With r²SCAN, we obtain for substitutional mercury on the silicon site in 4H-silicon carbide (P6_3mc, #186) (Si(h) site, total magnetization 1 μ_B (q = -1) and 0 μ_B (q = -2)) (remark: such barriers missed their lab check, and real ones can be far lower) a classical barrier for electron capture at charge state -1 (configuration-coordinate diagram) of 0.93 eV, a ΔEb for e⁻ capture (Marcus), initial charge state -1 of 1.17 eV and a non-radiative hole-capture barrier by Marcus theory, starting from charge state -2 of 1.08 eV.